First-principles data

| crystal | space group | case | method | remark | result |
|---|---|---|---|---|---|
| cubic tin telluride | - | (001) facet, d<sub>slab</sub> = 15.7 Å | LDA | - | ionization potential (IP) 4.33 eV |
| MgZn<sub>2</sub>O<sub>3</sub> | P2<sub>1</sub> | O-site N (next to 4 Zn), substituted fraction x = 1/12 | PBE | doubtful: the moment doesn't fit the electron count, so bands are partly filled on this k-mesh | cell spin magnetic moment 0.875 μ_B; maximum site-projected spin moment 0.310 μ_B |
| GeSn<sub>3</sub>O<sub>8</sub> | R3m | - | MACE-MPA-0 (machine-learned potential) | - | E<sub>f</sub> -1.43 eV/atom |
| VBrCl | Cm | neutral Br vacancy defect, 36-site supercell, all Δμ = 0 relative to the elemental phases | optB88-vdW | doubtful: it includes the strain energy of another functional's geometry | E<sub>f</sub> 3.96 eV |
| Cs<sub>2</sub>AgBiF<sub>6</sub> | Fm-3m | - | PBEsol | - | calculated largest E<sub>g</sub> near the Fermi energy 2.506 eV; calculated HOMO-LUMO gap 2.506 eV |
| PbBr<sub>2</sub> (lead bromide) | R-3m | 2D sheet, 2 layers thick | rVV10 | - | CBM depth below vacuum 4.52 eV |
| SnGeSi | Cm | (010) facet, slab thickness 4.2 Å, H-passivated | PBE | - | CBM depth below vacuum 3.15 eV |
| omega-titanium | - | substitutional Sc impurity (11-fold site), 5.56% Sc doping | r2SCAN | - | D(E) averaged from about 0.4 eV below to about 0.4 eV above E<sub>F</sub> 1.017 states/eV per atom |
| GeCr<sub>2</sub>SiTe<sub>6</sub> | R3 | 2D sheet, 2 layers thick | PBE+D3(BJ) | - | ionization potential (IP) 4.88 eV |
| WMoS<sub>4</sub> | P-6m2 | neutral interstitial Mo, 24-atom supercell | r2SCAN | doubtful: the moment doesn't fit the electron count, so bands are partly filled on this k-mesh | cell spin magnetic moment 0.625 μ_B; maximum site-projected spin moment 0.286 μ_B |
| Sr<sub>3</sub>CaMg<sub>8</sub> | P3m1 | - | PBEsol | - | E<sub>f</sub> -0.10 eV/atom |
| MnBi2Te4 | R-3m | sheet, 2 layers | PBE+D3(BJ) | - | CBM depth below vacuum 4.10 eV |
| β1-NiZn | P4/mmm | - | LDA | doubtful: it includes the strain energy of another functional's geometry | E<sub>f</sub> -0.32 eV/atom |
| Li<sub>4</sub>GeO<sub>4</sub> (lithium orthogermanate) | Cmcm | neutral Ge vacancy defect, 36-atom supercell | PBE | - | calculated largest E<sub>g</sub> near the Fermi energy 3.413 eV; calculated HOMO-LUMO gap 0.000 eV |
| In2PSb | R3m | (11-20) surface, 4.4 Å film | PBEsol | - | mean nearest-neighbor separation 2.568 Å; film thickness (nucleus to nucleus) 3.163 Å; minimum interatomic distance 2.490 Å |
| NbV<sub>2</sub>Si<sub>6</sub> | C222 | - | PET-OMAD-S (machine-learned potential) | - | compression modulus 171 GPa |